Simulation summary

cubic Ni (Fm-3m, No. 225), Ag impurity on the (111) surface, fcc-site adsorption of Ag on the 12.0 Å wide terraces of unreconstructed (557), A steps ({100} microfacets), 1 adatom per 7.3 Å of step
functional: r2SCAN+rVV10 on rescaled PBEsol geometries
Ag site moment, m(Ag): 0.0 Bohr magnetons